First-principles data

DFT-r2SCAN gives an O atom (bonded to 1 In and 3 Zn; 3.35 Å from the defect) at interstitial H (charge +1; as a hydroxyl; nearest metals Zn at 2.3 Å, Zn at 2.6 Å, Zn at 2.6 Å, Zn at 2.7 Å and Ga at 2.8 Å) in non-crystalline InGaZnO₄ (remark: not checked against measurements; a learned potential made the glass; without the cell's charged background, about 0.2 eV higher per unit of positive charge; with the core hole its sign may differ) an initial-state O 1s binding-energy shift (relative to its element's mean in the defect-free film) of 0.28 eV and an initial-state O 1s binding-energy shift (relative to the same atom without the defect) of 0.07 eV.